Calculated properties

- a-Si3N4 with 4.3 NH2/nm² and 4.3 NH/nm², tetrakis(dimethylamido)hafnium adsorbed on a full inhibitor layer of butyltrihydroxysilane (bound by Si(nBu)(OH)3 + NH2* → SiC4H11O3* + NH3; 3.4 per nm²), A = 1.16 nm² per cell: transition-state theory on optB88-vdW//r2SCAN+rVV10 (remark: not checked against measurements; one patch of a glass that a learned potential made; the slab has a lower form; with estimated vibrations) Arrhenius activation energy of molecular desorption (250 °C) 0.97 eV, log10 of the rate constant of molecular desorption in s⁻¹ (150 °C) 7.5, log10 of the rate constant of molecular desorption in s⁻¹ (250 °C) 9.8, log10 of the rate constant of molecular desorption in s⁻¹ (350 °C) 11.2
- dried amorphous SiO2, with strained, exposed Si and 1.4 free OH per nm², SiHCl3 adsorbed, 1.45 nm² cell: transition-state theory on optB88-vdW//r2SCAN+rVV10 (remark: not checked against measurements; one patch of a glass that a learned potential made; the slab has a lower form) Arrhenius activation energy of molecular desorption (250 °C) 0.62 eV, log10 of the rate constant of molecular desorption in s⁻¹ (150 °C) 8.5, log10 of the rate constant of molecular desorption in s⁻¹ (250 °C) 10.0, log10 of the rate constant of molecular desorption in s⁻¹ (350 °C) 10.9, log10 of the rate constant of molecular desorption in s⁻¹ (450 °C) 11.6
- a-HfO2 with a surface OH coverage of 6.7 per nm², methoxytrimethylsilane adsorbed, A = 1.19 nm² per cell: transition-state theory on rev-vdW-DF2//r2SCAN+rVV10 (remark: not checked against measurements; one patch of a glass that a learned potential made) Arrhenius activation energy of molecular desorption (250 °C) 0.93 eV, log10 of the rate constant of molecular desorption in s⁻¹ (150 °C) 7.7, log10 of the rate constant of molecular desorption in s⁻¹ (250 °C) 9.8, log10 of the rate constant of molecular desorption in s⁻¹ (350 °C) 11.2, log10 of the rate constant of molecular desorption in s⁻¹ (450 °C) 12.2
- pristine W(110), methoxytrimethylsilane adsorbed, A = 1.13 nm² per cell: transition-state theory on rev-vdW-DF2//r2SCAN+rVV10 (remark: this method missed its lab check on desorption) Arrhenius activation energy of molecular desorption (250 °C) 0.76 eV, log10 of the rate constant of molecular desorption in s⁻¹ (150 °C) 9.1, log10 of the rate constant of molecular desorption in s⁻¹ (250 °C) 10.9, log10 of the rate constant of molecular desorption in s⁻¹ (350 °C) 12.0, log10 of the rate constant of molecular desorption in s⁻¹ (450 °C) 12.8
- a-Al2O3 with a surface OH coverage of 7.2 per nm², butylamine adsorbed, A = 1.11 nm² per cell: transition-state theory on HSE06-D3(BJ)//r2SCAN+rVV10 (remark: not checked against measurements; one patch of a glass that a learned potential made; the slab has a lower form) Arrhenius activation energy of molecular desorption (250 °C) 1.54 eV, log10 of the rate constant of molecular desorption in s⁻¹ (150 °C) -0.1, log10 of the rate constant of molecular desorption in s⁻¹ (250 °C) 3.4, log10 of the rate constant of molecular desorption in s⁻¹ (350 °C) 5.8, log10 of the rate constant of molecular desorption in s⁻¹ (450 °C) 7.5
- pristine Ru(0001), RuO4 adsorbed on a full inhibitor layer of benzenethiol (bound by PhSH → C6H5* + S* + ½ H2; 1.9 per nm²), A = 1.57 nm² per cell: transition-state theory on r2SCAN+rVV10 (remark: not checked against measurements; the inhibitors move aside, over an unknown barrier; with estimated vibrations) Arrhenius activation energy of molecular desorption (250 °C) 2.96 eV, log10 of the prefactor of molecular desorption in s⁻¹ (250 °C) 17.7, log10 of the rate constant of molecular desorption in s⁻¹ (150 °C) -17.5, log10 of the rate constant of molecular desorption in s⁻¹ (250 °C) -10.8, log10 of the rate constant of molecular desorption in s⁻¹ (350 °C) -6.2
- pristine Mo(110), GaCl3 adsorbed on a full inhibitor layer of aniline (bound by aniline → C6H6N* + ½ H2; 2.6 per nm²), A = 1.54 nm² per cell: transition-state theory on optB88-vdW//r2SCAN+rVV10 (remark: not checked against measurements; with estimated vibrations) Arrhenius activation energy of molecular desorption (250 °C) 1.36 eV, log10 of the rate constant of molecular desorption in s⁻¹ (150 °C) 1.0, log10 of the rate constant of molecular desorption in s⁻¹ (250 °C) 4.1, log10 of the rate constant of molecular desorption in s⁻¹ (350 °C) 6.2
- a-TiO2 with a surface OH coverage of 4.1 per nm², tetrakis(dimethylamido)hafnium adsorbed on a full inhibitor layer of acetylacetone (enol) (bound by Hacac + OH* → C5H7O2* + H2O; 2.0 per nm²), A = 1.46 nm² per cell: transition-state theory on HSE06-D3(BJ)//r2SCAN+rVV10 (remark: not checked against measurements; one patch of a glass that a learned potential made; with estimated vibrations) Arrhenius activation energy of molecular desorption (250 °C) 1.14 eV, log10 of the rate constant of molecular desorption in s⁻¹ (150 °C) 10.4, log10 of the rate constant of molecular desorption in s⁻¹ (250 °C) 13.0
- pristine Cu(111), pentakis(dimethylamido)tantalum adsorbed on a full inhibitor layer of acetylacetone (enol) (bound by Hacac → C5H7O2* + ½ H2; 2.7 per nm²), less one molecule per cell,, A = 1.48 nm² per cell: transition-state theory on rev-vdW-DF2//r2SCAN+rVV10 (remark: not checked against measurements; with estimated vibrations) Arrhenius activation energy of molecular desorption (250 °C) 0.70 eV, log10 of the rate constant of molecular desorption in s⁻¹ (150 °C) 11.3, log10 of the rate constant of molecular desorption in s⁻¹ (250 °C) 12.9